Simulation summary

PBE0-D3(BJ)/SMD//B3LYP-D4 with no outer waters gives the aqueous conversion of [Mn(C4H4O6)(H2O)4]⁺ (octahedral, quintet, ligand bound by 1 alcohol O and 1 carboxyl O, protonated at alcohol O and carboxyl O) to [Mn(C4H5O6)(OH)(H2O)4]⁺ (octahedral, quintet, ligand bound by 1 carboxyl O, protonated at alcohol O ×2 and carboxyl O) (balanced by liquid water; ligand, in any protonation state: L-tartrate) (remark: not checked against measurements) a change in standard Gibbs free energy at 25 °C of 27.6 kJ/mol. optB88-vdW on rev-vdW-DF2 geometries predicts that an ordered monolayer of the aminosilane C8H21NSi (O-H* + R-SiMe2(NMe2) → O-SiMe2R* + HNMe2, R = butyl) on hydroxylated wurtzite ZnO(0001), with 5.6 bridging OH per nm² (remark: not checked against measurements; the polar slab has an unscreened field; a small difference, which magnifies errors) has a ΔE_rxn per additional molecule for a coverage change from 2.22 to 2.77 nm⁻² (exothermic if negative) of -1.6 eV. r2SCAN+rVV10 gives a surface P atom (bonded to 3 In, and to C of the adsorbate; 0.2 Å below the adsorbate-free surface's top heavy atom) beside intact adsorbed hexafluoroacetylacetone (enol) on clean InP(110) surface (at a coverage of 0.68/nm²) a d_min(P–In) of 2.56 Å, a d_max(P–In) of 2.62 Å and a bond length between surface P and adsorbate C of 1.97 Å. DD-PBE0 on HSE06 geometries predicts that W replacing In paired with the F interstitial in IGZO (space group P2/m) (ordered Ga and Zn rows, Q = +1, electron spin 1/2, site: In, coordination: 6 × O (d_avg = 2.19 Å), pseudo-Cs symmetry) (remark: sensitive to the k-mesh) has a combined contribution of all fluorine atoms to the net spin magnetisation of 0.00 electrons, a combined contribution of all gallium atoms to the net spin magnetisation of 0.00 electrons, a combined contribution of all indium atoms to the net spin magnetisation of 0.04 electrons, a combined contribution of all oxygen atoms to the net spin magnetisation of 0.19 electrons, a combined contribution of all tungsten atoms to the net spin magnetisation of 0.77 electrons and a combined contribution of all zinc atoms to the net spin magnetisation of 0.00 electrons. HSE06 ΔSCF on r2SCAN geometries predicts that N replacing O paired with Sr replacing Hf in ordered Hf0.5Zr0.5O2 (space group Pc) (polar orthorhombic phase, Hf and Zr in alternate (001) planes, charge +1, on the O site with 2 Hf at 2.04 to 2.13 Å and 1 Zr at 2.17 Å, atom: O with 1 N at 1.46 Å, 1 Hf at 2.10 Å, 1 Zr at 2.31 Å and 1 Sr at 2.49 Å, 1.5 Å from the defect) (remark: such values missed their lab check) has an O 1s XPS chemical shift vs. the equivalent site in the defect-free crystal of 2.47 eV and an O 1s XPS chemical shift vs. the mean of all oxygen sites in the defect-free crystal of 2.23 eV. DD-PBE0 on HSE06 geometries predicts that the H interstitial paired with the H interstitial in bixbyite yttria (charge +1, spin 1/2, about C1 symmetry, nucleus: O with 4 Y at 2.26 to 2.33 Å and 1 H at 2.40 Å, 2.4 Å from the atom with the most spin) (remark: this charge is never the stable one) has a ¹⁷O Fermi contact term of -18.3 MHz, an axial component of the ¹⁷O hyperfine tensor, (A∥ − A_iso)/2 of -11.8 MHz, a quadrupolar coupling constant χ of oxygen-17 of -1.26 MHz and a spin density integrated over the atom's Voronoi cell of 0.067 electrons. r²SCAN gives I trapped at a vacancy of Al in titanium trialuminide (space group I4/mmm) (lowest-energy Al site, I coordinated by 4 Ti and 8 Al, vacancy formation energy included, I from HI releasing H2, Al referenced to the pure element) (remark: not checked against measurements) a solution energy without ZPE correction of 2.33 eV and a solution energy E_sol including zero-point energy of 2.34 eV. r²SCAN predicts that a Ga atom (bonded to 5 O; 3.65 Å from the defect) at interstitial H (charge -1; as H on metal; nearest metals In at 1.8 Å, In at 2.1 Å, Ga at 2.7 Å, In at 3.2 Å and Ga at 3.4 Å) in amorphous oxide of In and Ga in the atomic ratio 1:1 (remark: not checked against measurements; a learned potential made the glass; usually not the lowest form at this charge; includes a lasting rearrangement of the glass; without the cell's charged background, about 0.2 eV higher per unit of positive charge; with the core hole its sign may differ) has an initial-state chemical shift of the Ga 1s binding energy from its mean in the defect-free film of 0.12 eV and a Ga 1s binding energy shift in the initial-state approximation, relative to the same atom without the defect of 0.21 eV. HISS + one-dimensional multiphonon theory with HSE06 coupling gives Be replacing Si in 3C-silicon carbide (space group F-43m) (N↑ − N↓ equivalent to 1 μB at q = -1 and 0 μB at q = -2) (remark: from an extrapolated curve; other routes probably dominate; such values missed their lab check badly, and real capture can be far faster) a σp (direct multiphonon, 300 K, q = -2) of 5e-15 cm². HSE predicts that interstitial H near the interface of pseudomorphic Ge on Si(001) (0.0 Å into the Si from interface 1, bonded to 1 Ge + 1 Si at charge +1, bonded to 1 Si at charge -1) (remark: one site in one model; shallow levels aren't counted) has an equilibrium charge state for any Fermi level position in the Ge gap of -1 e. r2SCAN with HSE06 band edges gives Gd replacing Sc in cubic scandia (space group Ia-3) (24d site, 6-fold O coordination, mean distance 2.12 Å) (remark: a further charge may be stable) an only thermodynamically stable charge state of 0.00 e. HSE06-D3(BJ)//r2SCAN+rVV10 predicts that the reaction In* + NMe3(g) → In(NMe3)* at a top In atom (originally bonded to 3 O and 3 F) on fluorinated bixbyite In2O3(111) with 3.4 F/nm² (periodic surface cell, 1.78 nm² in area) (remark: not checked against measurements; a state may be metastable) has a ΔE of ligand uptake of -0.72 eV. r2SCAN+rVV10 gives parallel bilayer GaSe sliding from the AbbA BccB to the AbbA CaaC configuration (under -2% biaxial strain, stacking listed bottom to top, anions in uppercase) (remark: not checked against measurements) a γDW (shear, Frenkel-Kontorova) of 0.667 eV/nm, a Frenkel-Kontorova tensile soliton energy of 1.110 eV/nm and a domain wall width w_tensile (FK model) of 7.98 nm. HSE06 on r2SCAN+rVV10 geometries gives polar orthorhombic (Pca21) ZrO2 ((101) film at +3% biaxial strain) (remark: not checked against measurements) a calculated electronic band gap of 5.41 eV. ωB97M-V/SMD//B3LYP-D4 predicts that the aqueous cleavage of the Ge-O bond of Ge(OH)-OGeOH (a cluster model of GeO) by HF (3 further explicit waters, etchant at 1 mol/L, a second alternative to the lowest path found, associative path) (remark: this method missed its lab check; rough, as a constrained structure stands in for a saddle) has a free energy of activation ΔG_act (25 °C, max. rise from reactants or any prior minimum) of 29.0 kJ/mol. r²SCAN gives a Ga atom (bonded to 4 O; 3.05 Å from the defect) at interstitial H (charge -1; as H on metal; nearest metals In at 1.9 Å, In at 2.3 Å, Ga at 3.0 Å, Ga at 3.1 Å and In at 3.2 Å) in amorphous oxide of In and Ga in the atomic ratio 2:1 (remark: such values missed their lab check; a learned potential made the glass; usually not the lowest form at this charge) a ⁷¹Ga quadrupole coupling constant (C_Q) of -13.9 MHz and an asymmetry parameter η of the electric field gradient tensor of 0.82. RPBE//rev-vdW-DF2 gives the elementary step HCOOH* → HCOO* + H* on CO-covered Ir(111) with 3.9 preadsorbed CO per nm² (slab area 1.03 × 10⁻¹⁴ cm² per cell) (remark: any barrier to entering the layer is left out) a transition-state energy relative to the gas-phase reactant of 0.74 eV. HSE06//r2SCAN+rVV10 gives a-TiO2(001) (a = anatase), initially bare, with 5.5 O per nm² each replaced by 2 F (periodic surface cell, 1.28 nm² in area) (remark: the starting surface has a lower form) an Ev of the slab's upper half relative to E_vac of -9.89 eV and a vacuum-referenced CBM projected on the upper half of the slab of -5.98 eV. rev-vdW-DF2 gives the reaction Cu(CH3CH(CH2)CH3)* → Cu(CH3C(CH2)CH3)* + H* on Al/Cu-terminated θ-CuAl2(101) (remark: this method missed its lab check; a bond is so stretched that an adsorbate may be little more than its pieces) a transition-state energy relative to the adsorbed reactant of 0.82 eV. HSE gives the oxygen vacancy with added NH near the interface of monoclinic HfO2(001) on amorphous SiO2 (defect depth 0.7 Å from interface 1, host m-HfO2) (remark: one site in one model; the passivant doesn't stay bonded at the defect) a net spin magnetic moment in charge state +6 of 0.00 μB. r2SCAN+rVV10 predicts that a neutral Sb atom on Si's site in clean Ge-terminated Si(001)-(2×1) (slab model with a 2.36 nm² lateral cell) (remark: this method missed its lab check; may include the trapping of the dopant's carrier; the reference's carrier lies at the surface, so it depends on that one's depth) has a ΔE_seg (L9 → L2), <0 favourable of -0.73 eV. r2SCAN on HSE06 geometries gives F replacing O paired with F replacing O in α-aluminum oxide (space group R-3c) (charge -1, spin 1/2, about C1 symmetry, nucleus: O with 4 Al at 1.80 to 2.06 Å, 2.97 Å from the atom with the most spin) (remark: this charge is never the stable one; in a test radical the isotropic part was over 25% off the all-electron value) a ¹⁷O Fermi contact term of -88.4 MHz and an axial component of the ¹⁷O hyperfine tensor, (A∥ − A_iso)/2 of -8.26 MHz. transition-state theory on RPBE//r2SCAN+rVV10 gives the etch step (*O)3Si(OCH3) + HF(g) + HF(g) → (*O)2SiF(OCH3) + *OH + HF(g) (HF breaking the Si-O back bond, with a second HF as the proton's relay) on α-cristobalite SiO2(101) surface with 4.9 OCH3 groups per nm² (simulation box with 1.63 nm² in-plane area) (remark: r2SCAN+rVV10 missed its lab check on barriers; the products lie above the transition state) a log10 of the rate constant in s⁻¹ for reaction from the adsorbed state at 25 °C of -12.2, a log10 of the rate constant in s⁻¹ for reaction from the adsorbed state at 250 °C of -2.4 and a log10 of the rate constant in s⁻¹ for reaction from the adsorbed state at 600 °C of 2.8. HISS predicts that Ti replacing Ga in zinc blende gallium phosphide (N↑ − N↓ equivalent to 1 μB at q = 0 and 2 μB at q = -1) (remark: this method missed its lab check) has a (0/-1) CTL above the VBM of 1.64 eV and a (0/-1) CTL below the CBM of 0.90 eV. In experiments on GaP (F-43m), the defect level below the conduction band is 0.5 eV (for Ti, acceptor, substitutional, DLTS and DLOS).